When trigonal BaAlSiH (space group P3m1) is calculated with DFT-HSE06, the theoretical least direct gap is 1.67 eV and the density is 3.83 g/cm³.

When tetragonal Li2CuVS4 (space group P-42m) is calculated with DFT-HSE06, the theoretical band gap is 2.34 eV.

We ran DFT-r2SCAN on AcNbO4 (space group I41/a) and found that its density is 6.94 g/cm³, its energy above competing phases is -105 meV/atom and its cohesive energy is 6.98 eV/atom.

We ran r²SCAN+rVV10 on hexagonal ordered Ba0.25Ca0.75Te (space group P63/mmc) and found that its density is 4.63 g/cm³, its energy above competing phases is 31 meV/atom and its cohesive energy is 4.30 eV/atom.

When layered perovskite Rb2MgF4 is calculated with DD-r²SCANH with spin-orbit coupling, the theoretical band gap is 12.22 eV.

We ran DFT-r2SCAN on rhombohedral LaCo6Ni6B6 (space group R-3m) and found that its volume is 10.0 Å³ per atom.

We ran DFT-r2SCAN on tetragonal SrPd2Ge2 (space group I4/mmm) and found that its resistivity at 300 K is 30.5 μΩ cm.

We ran phonons alone in r²SCAN, at 300 K on cubic YRh2In (space group Fm-3m) and found that its mean free path of electrons at 300 K in r2SCAN is 27.3 nm.

When hexagonal Rb2LiAlF6 (space group P63mc) is calculated with DFT-r2SCAN, the volume is 13.5 Å³ per atom.

We ran DFT-PBEsol on cubic PdAuCd2 (space group Fm-3m) and found that its density is 12.65 g/cm³ and its states at Fermi level is 0.31 per eV per atom.

We ran DFT-HSE06 on orthorhombic MgTiO(PO4)F (space group P212121) and found that its theoretical least direct gap is 4.60 eV.

We ran r²SCAN+rVV10 on orthorhombic Mn2SnS4 (space group Cmmm) and found that its mean electron effective mass is 0.46 electron masses.

We ran phonons alone in r²SCAN, at 300 K on SrLaPt2Sb2 (space group P63/mmc) and found that its mean free path of electrons at 300 K in r2SCAN is 6.7 nm.

When monoclinic gallium(III) bromide (GaBr3) (space group P21/c) is calculated with HSE06+D3, the formation energy is -0.91 eV per atom. As measured, GaBr3 (phase not stated) has a formation enthalpy of -386.6 kJ/mol (298 K).

We ran DFT-r2SCAN on tetragonal Li2HgO2 (space group I4/mmm) and found that its electronic permittivity by r2SCAN is 4.57.

When triclinic AlNb2O2(PO4)3 (space group P1) is calculated with DFT-r2SCAN (remark: without LO-TO splitting), the highest zone-center phonon frequency is 1234 cm⁻¹.

We ran r²SCAN with independent particles and r²SCAN's gap on monoclinic Sr2AuO3 (space group C2/m) and found that its electronic permittivity by independent particles is 6.68 and its spread of the onset of absorption between polarisations is 1.08 eV.

We ran DFT-PBEsol on hexagonal BaSn3 (space group P63/mmc) and found that its logarithmic mean energy of the phonons that couple is 8.1 meV, its London penetration depth without defects is 49 nm, its coherence length without defects is 490 nm, its spread of the superconducting gap over the Fermi surface is 37 % and its product of λ and the phonons' mean square energy is 57 meV².

We ran DFT-r2SCAN on orthorhombic CsTlF4 (space group Amm2) (remark: without LO-TO splitting) and found that its highest zone-center phonon frequency is 485 cm⁻¹.

When hexagonal Sr3PdGa5 (space group P-62m) (wavelength: 633, thickness: 10) is calculated with PBEsol, for the best-conducting or the mean polarisation, the energy of the lowest plasmon for the best-conducting or the mean polarisation is 11.67 eV.

When monoclinic Li4Cu3Ti2O9 (space group C2/m) is calculated with DFT-r2SCAN, the volume is 9.7 Å³ per atom.

When rhombohedral Sr(SH)2 (space group R-3m) is calculated with DFT-r2SCAN, the net magnetic moment is 0.00 μB per atom.

We ran DFT-r2SCAN on SrAgH (space group Cmcm) and found that its net magnetic moment is 0.00 μB per atom.

We ran DFT-r2SCAN on rhombohedral NaAgTa2O6 (space group R3) and found that its formation energy is -2.56 eV per atom.

We ran r²SCAN+rVV10, from the Fermi surface on hexagonal La3ZrBi2Sb3 (space group P63/mcm) and found that its mean plasma frequency is 3.02 eV.

When rhombohedral ordered Ba0.5Ca0.5O (space group R-3m) is calculated with r²SCAN, averaged at 300 K, the mean hole mass is 2.22 mₑ.

When kotoite-type cadmium orthoborate is calculated with DFT-r2SCAN, the density-of-states mass of the electrons is 0.38 mₑ, the electron mass in the lightest direction is 0.37 mₑ, the electron mass in the heaviest direction is 0.40 mₑ, the electrons' distance to the next band at their edge is 2.14 eV, the density-of-states mass of the holes is 1.77 mₑ and the hole mass in the lightest direction is 0.81 mₑ.

We ran r²SCAN+rVV10 on cubic Rb2SeBr6 (space group Fm-3m) and found that its density is 4.23 g/cm³, its energy above competing phases is -87 meV/atom and its cohesive energy is 2.53 eV/atom.

When ThCr2Si2-type ScCo2Si2 is calculated with r²SCAN+rVV10, the formation energy is -0.73 eV per atom.

We ran DFT-r2SCAN on orthorhombic Y2AlGe2 (space group Immm) and found that its net magnetic moment is 0.00 μB per atom.

We ran DFT-r2SCAN on cubic CsBaIrH6 (space group F-43m) and found that its formation energy is -0.58 eV per atom.

We ran DFT-r2SCAN on Ba4AlSi3 (space group Pmc21) and found that its volume is 32.9 Å³ per atom.